First-principles data

[r2SCAN on r2SCAN+rVV10 geometries] HfS₂ in space group P-3m1 doped to 3.1×10²⁰ cm⁻³ with V on the Hf sublattice (2.08% of sites), bulk layered crystal, periodic array of neutral dopants, at the undoped r2SCAN+rVV10 lattice, no spin-orbit coupling (remark: not checked against measurements): magnetic moment per dopant atom = 1 μ_B, V local moment = 1.08 μ_B, local magnetic moment on the neighbors of V = -0.11 μ_B